First-principles data

Q: What does r²SCAN give for CuGa2Al6 (Immm)?
A: The elastic stiffness constant C44 is 24.9 GPa, the elastic stiffness constant C55 is 20.6 GPa and the elastic stiffness constant C66 is 31.1 GPa.

Task: estimate the r²SCAN result for ordered RuSb0.5As1.5 (Pm).
Answer: elastic stiffness constant C11 297 GPa, elastic stiffness constant C12 97.4 GPa, elastic stiffness constant C13 98.9 GPa, elastic stiffness constant C22 247 GPa, elastic stiffness constant C23 40.7 GPa and elastic stiffness constant C33 355 GPa

Q: What does r²SCAN give for CoAl5 (I4/mcm)?
A: The elastic stiffness constant C11 is 186 GPa, the elastic stiffness constant C12 is 46.1 GPa, the elastic stiffness constant C13 is 73.0 GPa, the elastic stiffness constant C33 is 252 GPa, the elastic stiffness constant C44 is 44.5 GPa and the elastic stiffness constant C66 is 58.1 GPa.

Q: What does r²SCAN give for Au4ZnSn (P2/m)?
A: The elastic stiffness constant C11 is 104 GPa, the elastic stiffness constant C12 is 96.2 GPa, the elastic stiffness constant C13 is 103 GPa, the elastic stiffness constant C22 is 111 GPa, the elastic stiffness constant C23 is 106 GPa and the elastic stiffness constant C33 is 183 GPa.